{"formula": "Ru2Al3", "sg": "I4/mmm", "case": "Ti on Ru's site", "xc": "DFT-r2SCAN", "net Bader charge of titanium [e]": 1.11, "local magnetic moment on Ti [Bohr magnetons]": 0, "defect relaxation volume [Å3]": 5.9, "shortest titanium-ruthenium distance [Å]": 2.50, "shortest titanium-aluminum distance [Å]": 2.70}
{"formula": "an extra Ti atom in hydrogenated amorphous silicon nitride (SiN:H) with 20% H", "case": "charge +3, mean over cells' lowest sites", "xc": "DFT-r2SCAN", "remark": "the glass is a bond-switching model", "Q_B(Ti) [e]": 1.85, "total spin moment of the cell [Bohr magnetons]": 1}
{"formula": "clean (101)-oriented anatase-type TiO2 surface", "case": "surface Ti atom (bonded to 5 O and H; 0.9 Å below the adsorbate-free surface's top heavy atom) beside intact adsorbed trisilylamine, adsorbed at an areal density of 0.86/nm²", "xc": "r2SCAN on r2SCAN+rVV10 geometries", "remark": "at best metastable, as a reacted form is lower; less sure, as electrons probably drifted into a level that the hole pulls down", "Ti Bader charge (core-hole state, incl. hole charge) [e]": 2.05}
{"formula": "excess Ti atom in non-crystalline Si3N4", "case": "q = +4, ensemble mean over amorphous models, lowest-energy site in each", "xc": "DFT-r2SCAN", "remark": "a learned potential made the glass; the guest binds to a flaw of the glass in some cells", "Q_B(Ti) [e]": 2.12, "total spin moment of the cell [Bohr magnetons]": 0.0}
{"formula": "β-Si3N4(0001) surface with 6.0 OH and 6.0 NH groups per nm²", "case": "Ti atom (in C8H25N4Ti; bonded to 4 N, and to O of the surface) of reacted Ti(NMe2)4 (turned into C8H25N4Ti (with H from the slab, on O)), adsorbed at an areal density of 0.67/nm²", "xc": "r2SCAN on r2SCAN+rVV10 geometries", "remark": "the surface is metastable, as it has a lower form; other products may be lower", "Bader effective charge of titanium in the ground state [e]": 2.08, "Ti Bader charge (core-hole state, incl. hole charge) [e]": 1.80, "screening electrons gained by the adsorbate with the core hole (Bader count, which overstates charge transfer)": 0.15}
{"formula": "monoclinic HfO2(001) film with Ti3AlC(001) top and bottom electrodes", "case": "Ti atom (bonded to 1 O at 2.03 Å, 1 H at 2.06 Å, 1 C at 2.13 Å and 3 Al at 2.71 to 3.05 Å; bonded to the added H; in the electrode's outer plane) at interstitial H (1.8 Å into the monoclinic HfO2(001) from the electrode's outer plane) in a stack", "xc": "DFT-r2SCAN", "remark": "one small model of the interface; the stack's own moments are left out", "Bader atomic charge Q_B(Ti) in the electronic ground state [e]": 1.26}
{"formula": "bare (110)-oriented tungsten surface", "case": "Ti atom (bonded to 4 N) of intact adsorbed Ti(NMe2)4, adsorbed at an areal density of 0.88/nm²", "xc": "r2SCAN on r2SCAN+rVV10 geometries", "remark": "at best metastable, as a reacted form is lower", "Bader effective charge of titanium in the ground state [e]": 1.84, "Ti Bader charge (core-hole state, incl. hole charge) [e]": 1.45, "screening electrons gained by the adsorbate with the core hole (Bader count, which overstates charge transfer)": 1.14}
{"formula": "trigonal divanadium nitride (V2N)", "sg": "P-31m", "case": "vacancy-assisted titanium migration, V-site substitutional–vacancy pair, vacancy also on the V site", "xc": "DFT-r2SCAN", "Bader charge on Ti at the saddle point [e]": 1.34, "magnetic moment of Ti at the transition state [Bohr magnetons]": 0.01, "relaxation volume ΔV_rel at the transition state [Å3]": 2.3, "d_min(Ti-N) at the TS [Å]": 2.01}
{"formula": "amorphous SiO2 between Ru(0001) electrodes with 1.1 more O per nm²", "case": "added Ti atom (bonded to 4 O at 1.77 to 1.89 Å; 2.6 Å into the amorphous SiO2 from the electrode's outer plane) at Ti on Si's site (2.6 Å into the amorphous SiO2 from the electrode's outer plane) in a stack", "xc": "DFT-r2SCAN", "remark": "one small model of the interface", "Bader atomic charge Q_B(Ti) in the electronic ground state [e]": 2.24, "change in the atom's electron count on creating its core hole, for bands within about 1 eV of the Fermi level": 0.66}
{"formula": "pristine C54 TiSi2(001)", "case": "surface Ti atom (bonded to 7 Si, and to O of the adsorbate; 0.1 Å above the adsorbate-free surface's top heavy atom) beside intact adsorbed SiMe3(OMe), adsorbed at an areal density of 0.64/nm²", "xc": "r2SCAN on r2SCAN+rVV10 geometries", "remark": "the thin slab distorts; the surface is metastable, as it has a lower form; at best metastable, as a reacted form is lower; a bond of the surface opens", "Bader effective charge of titanium in the ground state [e]": 1.33, "Ti Bader charge (core-hole state, incl. hole charge) [e]": 0.94}
{"formula": "4H-SiC", "sg": "P63mc", "case": "F on C's site next to Ti on Si's site, 4H polytype, charge -1, on the C site with 4 Si at 1.89 Å and the Si site with 4 C at 1.89 to 1.90 Å, atom: Ti with 3 C at 2.00 to 2.13 Å and 1 F at 2.04 Å, part of the defect", "xc": "DFT-r2SCAN", "ground-state partial charge on titanium from Bader analysis [e]": 1.67}
{"formula": "bare TiN(100) surface", "case": "surface Ti atom (bonded to 5 N, and to Ga of the adsorbate; level with the adsorbate-free surface's top heavy atom) beside the adsorbed product of the step GaMe3 → GaMe2* + Me*, adsorbed at an areal density of 0.86/nm²", "xc": "r2SCAN on r2SCAN+rVV10 geometries", "remark": "the program warned about the relaxation's electronic state; the product may have lower forms", "Bader effective charge of titanium in the ground state [e]": 1.72, "Ti Bader charge (core-hole state, incl. hole charge) [e]": 1.35}
{"formula": "cubic nickel disilicide (NiSi2)", "sg": "Fm-3m", "case": "Ti_i migration", "xc": "DFT-r2SCAN", "Bader charge on Ti at the saddle point [e]": 1.23, "magnetic moment of Ti at the transition state [Bohr magnetons]": 0, "relaxation volume ΔV_rel at the transition state [Å3]": 22.9, "d_min(Ti-Si) at the TS [Å]": 2.36, "d_min(Ti-Ni) at the TS [Å]": 2.55}
{"formula": "(010)-oriented monoclinic ZrO2 between two (001)-oriented TiN electrodes with O added at an areal density of 5.5 nm⁻²", "case": "Ti atom (bonded to 5 N at 1.93 to 2.16 Å and 1 F at 2.45 Å; bonded to the added F; 2.2 Å into the electrode from the electrode's outer plane) at interstitial F (2.4 Å into the electrode from the electrode's outer plane) in a stack", "xc": "DFT-r2SCAN", "remark": "one small model of the interface; includes a wider rearrangement of the stack; atoms move off their sites", "Bader atomic charge Q_B(Ti) in the electronic ground state [e]": 1.87}
{"formula": "one Ti interstitial in porous carbon-doped oxide (SiCOH) with a methyl-to-Si ratio of 2/3", "case": "charge: 0, configurational average over supercells", "xc": "DFT-r2SCAN", "remark": "the glass is a bond-switching model", "Bader charge of Ti at the start of migration [e]": 1.73, "net magnetic moment (spin) before the hop [Bohr magnetons]": 1.3, "nearest-neighbor distance of Ti in the initial state of migration [Å]": 1.88, "strain energy of the glass in the initial state of migration [eV]": 10.42}
{"formula": "hafnium zirconate (HfZrO4)", "sg": "Pc", "case": "titanium-for-hafnium substitution complexed with interstitial hydrogen, polar orthorhombic phase, Hf and Zr in alternate (001) planes, charge +1, atom: Ti with 7 O at 1.97 to 2.23 Å and 1 H at 2.34 Å, part of the defect", "xc": "DFT-r2SCAN", "ground-state partial charge on titanium from Bader analysis [e]": 2.33}
{"formula": "beta-gallium sesquioxide", "case": "titanium-for-gallium substitution complexed with an oxygen interstitial, charge +1, on the Ga site with 6 O at 1.94 to 2.07 Å and the O site with 3 Ga at 1.84 to 1.94 Å, atom: Ti with 7 O at 1.90 to 2.14 Å, part of the defect", "xc": "DFT-r2SCAN", "ground-state partial charge on titanium from Bader analysis [e]": 2.32}